First-principles data

* MgPb6S7 in C2/m, No. 12, (100)-oriented surface, 12.9 Å film: LDA calculated Eg (direct) 1.342 eV
* Sn2SSe3 in P2/m, sheet, 1 layer: PET-OMAD-S+D3(BJ) (machine-learned potential) formation enthalpy -0.3 eV per atom
* TiCoAl4 in Amm2: HISS electronic DOS in a window of about ±0.4 eV centered on the Fermi energy 0.366 states/eV per atom
* NbW in Fd-3m, No. 227, (111)-oriented surface, 11.1 Å film: r2SCAN average distance from each atom to its closest neighbor 2.681 Å, film thickness (nucleus to nucleus) 9.857 Å, shortest interatomic distance d_min 2.627 Å
* Y4PtGa12 in Im-3m, In substituting for Ga (12-fold site), 1 in 24: PBEsol electronic DOS in a window of about ±0.4 eV centered on the Fermi energy 0.247 states/eV per atom
* 9R lithium metal in R-3m, No. 166, (0001)-oriented surface, 22.3 Å film: r²SCAN+D4 (remark: doubtful: it includes the strain energy of another functional's geometry) specific surface energy 0.6 J/m2
* La2WN4 in Fddd, (010) surface, 13.3 Å film: rev-vdW-DF2 electron affinity 3.4 eV
* neodymium phosphide in Fm-3m, No. 225, point defect La_{Nd}, 1 in 16: r2SCAN net spin magnetic moment per cell 45.02 μ_B, maximum spin magnetic moment on a single atom 3.040 μ_B
* Co2ZnSi, (110) slab, about 11 Å thick (on the ordered crystal's own axes), with Fe for the outermost Co: r2SCAN (remark: doubtful) workfunction 4.6 eV
* CoAg3Cu2 in C2/m, No. 12, (110)-oriented surface, 10.3 Å film: HSE06 workfunction 4.1 eV
* InB2P2As in P3m1, No. 156: PBEsol average volume per atom 16 Å³ per atom
* HfRh6Sb in P4/mmm, No. 123, point defect Cu_{Rh} (site 2 of 2), 1 in 24: HSE06 electronic DOS in a window of about ±0.4 eV centered on the Fermi energy 0.469 states/eV per atom